Simulation summary

Crystal & System & Method & Remark & Total energy relative to the ferroelectric orthorhombic phase (Pca21) [meV per formula unit] \\
\hline
erbium-doped Hf0.5Zr0.5O2, antipolar orthorhombic phase (Pbca), 6.25% of cation sites doped, 1.56% of oxygen sites vacant as compensation & stress-free, one quasi-random Hf15Zr15Er2O63 cell & HSE06 on r²SCAN+rVV10 geometries & not checked against measurements & -6.7 \\